{"formula": "TiTa2Nb6", "sg": "C2/m, #12", "xc": "DFT (r2SCAN)", "spectral reflectance R(λ) at 450 nm [%]": 53, "spectral reflectance R(λ) at 550 nm [%]": 49, "spectral reflectance R(λ) at 633 nm [%]": 55, "spectral reflectance R(λ) at 650 nm [%]": 58}